Simulation summary

| formula | symmetry | functional | result |
|---|---|---|---|
| Cs<sub>2</sub>F<sub>6</sub>VZn | Fm-3m | r2SCAN+U | density 5.38 g/cm³; energy above competing phases 57 meV/atom |
| LaIrSn | P-62m | r2SCAN | density 10.80 g/cm³; energy above competing phases -57 meV/atom; cohesive energy 5.66 eV/atom; states at Fermi level 0.70 per eV per atom |
| Li<sub>2</sub>MnO<sub>6</sub>Re | R3 | r2SCAN | density 5.96 g/cm³; cohesive energy 5.05 eV/atom |
| RuReCl7 | C2 | r2SCAN+rVV10 | density 3.82 g/cm³; energy above competing phases 11 meV/atom; cohesive energy 3.51 eV/atom |
| BrCoI | Cc | r2SCAN | density 4.29 g/cm³; cohesive energy 2.90 eV/atom |
| LaAsO<sub>4</sub> (lanthanum arsenate) | I4<sub>1</sub>/amd | r2SCAN | density 5.13 g/cm³; energy above competing phases 15 meV/atom; cohesive energy 5.62 eV/atom |
| Br<sub>7</sub>Cr<sub>3</sub>S | P3m1 | r2SCAN+rVV10 | density 4.57 g/cm³; energy above competing phases 25 meV/atom; cohesive energy 3.29 eV/atom |
| AlAsCl<sub>7</sub>Li | P6<sub>3</sub>mc | r2SCAN+D4 | density 1.87 g/cm³ |
| K<sub>4</sub>S<sub>4</sub>Ti | P-43m | PBE | density 2.03 g/cm³; energy above competing phases 10 meV/atom; cohesive energy 3.61 eV/atom |
| F<sub>6</sub>FeLiNi | Cm | PBE | density 3.79 g/cm³; cohesive energy 4.21 eV/atom |
| half-Heusler BiHfRh | - | r2SCAN+rVV10 | density 12.69 g/cm³; energy above competing phases -113 meV/atom; cohesive energy 5.76 eV/atom |
| spinel CoNi<sub>2</sub>O<sub>4</sub> | Fd-3m | r2SCAN | density 5.95 g/cm³; energy above competing phases -28 meV/atom; cohesive energy 4.86 eV/atom; states at Fermi level 0.27 per eV per atom |